Calculated properties

At the ωB97M(2) with measured sublimation enthalpies level, the net reaction RuO4(gas) + 8 HCOOH(gas) → Ru(solid) + 8 CO2(gas) + 4 H2(gas) + 4 H2O(gas) (remark: the same calculation in ωB97M-V missed its lab check) shows a reaction enthalpy at 298 K of -8.49 eV. At the ωB97M(2) with measured sublimation enthalpies level, the reaction MoO2(acac)2(g) + 7/4 CO(g) → Mo(s) + 7/4 CH3CHCHC(CH3)O(g) + 3 CO2(g) (acac: acetylacetonate) (remark: the same calculation in ωB97M-V missed its lab check) shows a reaction enthalpy at 298 K of 0.09 eV.